Computed values

HfSSe (P2/m), +1.5% biaxial strain in the (100) plane
functional: PET-OMat-S+D3(BJ) (machine-learned potential)
lowest optical phonon at the zone centre (negative if imaginary): 58.04 cm⁻¹